Calculated properties

When NbSi2 (niobium disilicide) [#180] (C40 phase, under uniaxial tensile stress along [10-10]) is calculated with DFT-r2SCAN, the bond distance r_Nb–Si (bond with the largest elongation, ε_tensile = 12.5%) is 3.269 Å, the bond distance r_Nb–Si (bond with the largest elongation, ε_tensile = 15%) is 3.385 Å, the bond distance r_Nb–Si (bond with the largest elongation, ε_tensile = 17.5%) is 3.507 Å and the bond distance r_Nb–Si (bond with the largest elongation, ε_tensile = 20%) is 3.686 Å.